DFT results

When Pt6Ag2B (space group No. 225) is calculated with optB86b-vdW (remark: doubtful), the density of states within about 0.2 eV of the Fermi level is 0.871 states/eV per atom.
We ran DFT-HSE06 on CaNiLiGa (space group No. 160) and found that its density of states within about 0.2 eV of the Fermi level is 0.530 states/eV per atom, its shear modulus (Hill average) is 21.15 GPa, its Young's modulus (Hill average) is 55.19 GPa, its elastic constant C11 is 100.4 GPa, its elastic constant C12 is 51.76 GPa and its elastic constant C13 is 26.23 GPa.